{"compound": "Gd₄Si₂O₇S₃", "space_group": "I4₁/amd", "method": "r2SCAN", "net magnetic moment μ [μ_B/atom]": 0.0}